First-principles data

Task: estimate the r²SCAN result for CuGaAl2O5 (P21/m).
Answer: mass per unit volume 4.94 g/cm^3, signed distance to the hull of all other phases (positive above) 28 meV atom⁻¹ and cohesive energy E$_{c}$ 5.61 eV/atom

Q: What does DD-r2SCANH give for NaN3 (R-3m)?
A: The DD-r²SCANH direct–fundamental gap difference E$_{g}$,dir − E$_{g}$ is 0.51 eV.

Task: estimate the r²SCAN result for Bi1 Si3 Sn3 (P3).
Answer: mass per unit volume 5.22 g/cm^3, signed distance to the hull of all other phases (positive above) 69 meV atom⁻¹, cohesive energy E$_{c}$ 3.66 eV/atom and N(E$_{F}$) 0.07 per eV per atom

Task: estimate the HSE06 result for MgZn2GaN3 (Cm).
Answer: calculated band-gap energy 1.87 eV

Task: estimate the r²SCAN result for ZnSc$_{2}$S$_{4}$ thiospinel.
Answer: orientationally averaged coefficient of linear thermal expansion α$_{L}$ at 300 K from fully quasiharmonic r²SCAN calculations 8.8 ×10⁻⁶ K⁻¹ and r²SCAN fraction of the positive part of CTE(300 K) compensated by modes with γ$_{i}$ < 0 3 %

Q: What does HSE06 give for WO$_{3}$ (tungstia) (P31c)?
A: The calculated band-gap energy is 3.71 eV.
When WO3 (monoclinic, P21/c) is measured, the band gap is 2.8 eV.

Task: estimate the r2SCAN+U result for Mo3 O8 (P2/c).
Answer: largest atomic magnetic moment 1.59 μ_B, μ$_{0M}$ 0.00 T and lowest energy among non-FM spin configurations, referenced to FM -23 meV per magnetic atom

Task: estimate the r²SCAN result for the (110) surface of MnCu4Sn (F-43m).
Answer: E$_{vac}$ − E$_{F}$ 4.29 eV

Task: estimate the r2SCAN+U+rVV10 result for As4 F25 Fe2 O1 (Pmc2$_{1}$).
Answer: formation energy from the elements -2.21 eV/atom

Task: estimate the r2SCAN+U result for NaTlRhMo2O3(PO4)3 (P1).
Answer: average volume per atom 13.2 Å³/atom

Task: estimate the r²SCAN result for the (20-21) surface plane of Al1 Mn3 Ti2 (P6$_{3}$/mmc).
Answer: E$_{surf}$ 2.02 J m⁻²

Q: What does r²SCAN give for the (111) surface plane of Co1 Fe2 Ge1 (F-43m)?
A: The E$_{surf}$ is 2.04 J m⁻².

Q: What does r²SCAN give for BaO (baria) (P6$_{3}$mc)?
A: The magnetic moment per atom is 0.00 μ_B/atom.

Q: What does HSE06+D3 give for Cu2 Ni1 S5 W1 (Ibam)?
A: The calculated direct band gap is 1.71 eV and the mass per unit volume is 4.90 g/cm^3.

Task: estimate the r²SCAN result for KLaAg6Sc3SbO12 (P312).
Answer: mass per unit volume 5.71 g/cm^3, signed distance to the hull of all other phases (positive above) 52 meV atom⁻¹ and cohesive energy E$_{c}$ 4.92 eV/atom

Q: What does r²SCAN give for LiBeGe14Bi (F-43m)?
A: The mass per unit volume is 5.45 g/cm^3, the signed distance to the hull of all other phases (positive above) is 85 meV atom⁻¹, the cohesive energy E$_{c}$ is 3.61 eV/atom and the N(E$_{F}$) is 0.04 per eV per atom.

Task: estimate the r²SCAN result for Cs1 F2 Hg1 (P4/mmm).
Answer: magnetic moment per atom 0.00 μ_B/atom

Task: estimate the r²SCAN result for the (10-2) surface plane of Ba1 Co1 O2 (C2).
Answer: ionization energy 3.25 eV

Q: What does r²SCAN give for Ca6 Li1 Mn2 Ni1 O12 (R32)?
A: The calculated direct band gap is 0.66 eV.

Task: estimate the r2SCAN+U result for Mo1 O4 Sr2 (Cmce).
Answer: average volume per atom 14.5 Å³/atom

Q: What does r2SCAN+U give for Mg4 O5 V1 (I4/m)?
A: The formation energy from the elements is -2.85 eV/atom.

Q: What does r²SCAN give for Al1 C1 O1 Sc1 (P6$_{3}$mc)?
A: The bulk modulus is 185 GPa.

Task: estimate the r2SCAN+rVV10 result for S1 Te2 Y2 (Cmcm).
Answer: calculated direct band gap 1.01 eV

Q: What does r²SCAN give for C1 Cr2 N2 Ti1 (P-3m1)?
A: The mass per unit volume is 5.74 g/cm^3, the signed distance to the hull of all other phases (positive above) is 49 meV atom⁻¹ and the cohesive energy E$_{c}$ is 5.70 eV/atom.